Simulation summary

DFT (PBE) run on hexagonal La2O3 (P-3m1), (0001) surface, 12.1 Å film finished: electron affinity (EA) = 1.52 eV [experiment: La2O3 (P-3m1): electron affinity 1.9 eV]
HSE06+D3(BJ) run on antimony trisulfide, isolated sheet finished: electron affinity (EA) = 3.94 eV
HSE06 hybrid DFT run on rhombohedral GST124 (R3m), isolated sheet, 1 layer (remark: doubtful) finished: electron affinity (EA) = 4.12 eV
DFT-LDA run on In2SbBi, film with its surfaces parallel to the (11-20) planes, about 7 Å thick ({110} on the underlying cubic axes) finished: electron affinity (EA) = 4.46 eV
DFT (PBEsol) run on orthorhombic InGaAlAs3 (Imm2), (010)-oriented surface, 10.4 Å film finished: electron affinity (EA) = 4.25 eV
DFT (PBE) run on trigonal ordered CdSe0.5Te0.5 (P3m1), (11-20)-oriented surface, 9.1 Å film finished: electron affinity (EA) = 4.12 eV
RPBE run on trigonal Si2CGe (P3m1), (11-20)-oriented surface, 3.5 Å film finished: electron affinity (EA) = 4.04 eV
r2SCAN meta-GGA run on gallium oxide, film with its surfaces parallel to the (100) planes, about 12 Å thick, with In for the outermost Ga finished: electron affinity (EA) = 3.96 eV